crystal & symmetry & method & result \\
\hline
Na$_2$Te & Fm$\bar{3}$m & PBEsol, with HSE06's band energies & τ$_m$ (holes) 6 fs; mobility of holes along the most favourable axis, computed using full matrix elements 7 cm2/V·s; hole density-of-states effective mass (HSE06 bands) 2.57 m₀; magnitude of the thermoelectric power α for hole doping of 10¹⁸ cm⁻³ within that model 590 μV/K; product of the hole mobility and the 3/2 power of the relative DOS effective mass 27 cm2/V·s; relative contribution of acoustic phonons to the hole resistivity 5 % \\
perovskite KMgH$_3$ & - & PBEsol, with HSE06's band energies & τ$_m$ (holes) 78 fs; mobility of holes along the most favourable axis, computed using full matrix elements 200 cm2/V·s; hole density-of-states effective mass (HSE06 bands) 1.64 m₀; product of the hole mobility and the 3/2 power of the relative DOS effective mass 410 cm2/V·s; relative contribution of acoustic phonons to the hole resistivity 20 % \\
K5LiO2S & P4/mmm & PBEsol, with HSE06's band energies & τ$_m$ (holes) 2 fs; mobility of holes along the most favourable axis, computed using full matrix elements 1 cm2/V·s; hole density-of-states effective mass (HSE06 bands) 7.91 m₀; hole mobility μ$_h$ along the tetragonal, trigonal or hexagonal c axis 0 cm2/V·s; magnitude of the thermoelectric power α for hole doping of 10¹⁸ cm⁻³ within that model 740 μV/K; product of the hole mobility and the 3/2 power of the relative DOS effective mass 16 cm2/V·s \\